Compound	Space group	Case	Theory	Remark	Result
CsBiTeO6	P312	-	r2SCAN	-	nearest-neighbour Te–O distance 1.95 Å; nearest-neighbour Bi–O distance 2.12 Å; nearest-neighbour Cs–O distance 3.09 Å
ScMg2Ru	Immm	99Ru Mössbauer spectrum	r2SCAN	-	Ru Mössbauer isomer shift with respect to ruthenium metal -0.28 mm/s; e²qQ for Ru 0.81 mm/s; electric field gradient (EFG) Vzz at ruthenium nuclei 10.5 ×10²¹ V/m²; Ru-site field-gradient asymmetry parameter 0.14
Na2MgZrTe4	P2/m	-	r2SCAN+rVV10 shifted to the HSE06 gap	-	computed absorption onset energy minus bandgap 0.03 eV; optical absorption edge at 10 μm⁻¹ (direct transitions only) 1.88 eV; 589 nm absorption coefficient due to k-conserving transitions 28 per μm; ideal solar cell efficiency η (thickness L = 0.5 μm, direct absorption) 20.8 %
Zr2Cu2Si3	Cmcm	-	r2SCAN	metallic, and in good metals electrons carry most of the heat	B/G 1.99; longitudinal sound velocity vL 6.45 km s⁻¹; transverse speed of sound 3.53 km s⁻¹; average elastic wave velocity vm 3.94 km s⁻¹; T_Debye 474 K; lower limit of lattice thermal conductivity 1.2 W/(m K)
Sr4Au7Sn9	P-4m2	-	r2SCAN	-	mean Bader basin volume V_Bader of Sr 20.7 Å³; mean Bader basin volume V_Bader of Au 28.8 Å³; mean Bader basin volume V_Bader of Sn 25.6 Å³
LaRhTeO6	P-31c	-	r2SCAN+SOC	-	r2SCAN+SOC band gap 2.51 eV
CoRh5	P2/m	-	r2SCAN	-	electric field gradient (EFG) Vzz at cobalt nuclei -3.46 ×10²¹ V/m²; Co-site field-gradient asymmetry parameter 0.39; Co NQCC (absolute value) 35.2 MHz; highest-frequency Co NQR line 7.42 MHz
Ni5IrGe2	Pbam	-	r2SCAN	-	spontaneous magnetization 0.15 T; DOS spin polarization at EF -64 %
Ti2IrGa	Cmmm	-	r2SCAN	metallic, and in good metals electrons carry most of the heat	B/G 2.21; longitudinal sound velocity vL 5.42 km s⁻¹; transverse speed of sound 2.88 km s⁻¹; average elastic wave velocity vm 3.22 km s⁻¹; T_Debye 387 K; lower limit of lattice thermal conductivity 1.0 W/(m K)
CaAu2Zn2Ga2	R-3m	-	r2SCAN	-	incompressibility 74 GPa
MgNi6Ga6	Immm	-	r2SCAN	-	spontaneous magnetization 0.043 T; DOS spin polarization at EF 20 %
C18H28N2O2	P-1	-	r2SCAN+rVV10	-	energy separation between the two highest valence bands 0.78 eV